{"compound": "BaCa4Te3Se2", "space_group": "Cm, monoclinic", "system": "-1.2% biaxial strain in the (010) plane", "method": "r²SCAN", "remark": "doubtful", "effective mass of electrons [m_e]": 0.39}
{"compound": "C5N4", "space_group": "R3c, rhombohedral", "system": "+6.75% shear strain between [1-100] and [11-20]", "method": "r2SCAN+D3(BJ)", "remark": "doubtful", "effective mass of electrons [m_e]": 2.03}
{"compound": "Ba3MgFe2O9", "space_group": "P-3m1, trigonal", "method": "r²SCAN", "effective mass of electrons [m_e]": 0.62}
{"compound": "ScB6As7", "space_group": "R3, rhombohedral", "method": "GFN1-xTB (tight binding)", "remark": "doubtful", "effective mass of electrons [m_e]": 3.81}
{"compound": "KPH", "space_group": "P1, triclinic", "method": "PBEsol", "effective mass of electrons [m_e]": 0.48}
{"compound": "CsRbLi2Cd2Te4", "space_group": "C222, orthorhombic", "method": "LDA", "effective mass of electrons [m_e]": 0.15}
{"compound": "LiNbIrTl", "space_group": "F-43m, cubic", "method": "LDA (VWN)", "effective mass of electrons [m_e]": 0.35}
{"compound": "Cl (chlorine)", "space_group": "I-43m, cubic", "method": "GLLB-SC", "effective mass of electrons [m_e]": 1.42}
{"compound": "Mg2SnZnO4", "space_group": "P2/m", "system": "at 8 GPa", "method": "SCAN", "effective mass of electrons [m_e]": 0.43}
{"compound": "C8H6IN", "space_group": "P-1, triclinic", "method": "GLLB-SC", "effective mass of electrons [m_e]": 3.47}
{"compound": "TiZrO4", "space_group": "C2/m", "system": "+1.5% uniaxial strain along [001]", "method": "r²SCAN", "remark": "doubtful", "effective mass of electrons [m_e]": 3.54}
{"compound": "BaLi4Bi2", "space_group": "R-3m", "method": "LDA", "effective mass of electrons [m_e]": 0.33}